Computed values

α-cristobalite SiO₂(101) at a coverage of 4.9 NH₂ nm⁻², reaction N-H* + AlMe2(OiPr) → N-AlMe(OiPr)* + CH4 (first ligand exchange), 1.63 nm² surface cell; r2SCAN+rVV10 (remark: the surface is metastable, as it has a lower form); Bader charge of reacting H (TS) 0.41 e; Bader charge of reacting Al (TS) 2.49 e; Bader charge of reacting C (TS) -0.54 e
hydroxylated monoclinic HfO2(001), with 7.6 bridging OH per nm², reaction O-H* + Sn(NMe2)4 → O-Sn(NMe2)3* + HNMe2 (first ligand exchange), 1.06 nm² cell; r2SCAN+rVV10 (remark: crowded by its periodic images); Bader charge of reacting H (TS) 0.58 e; Bader charge of reacting Sn (TS) 2.23 e; Bader charge of reacting N (TS) -1.19 e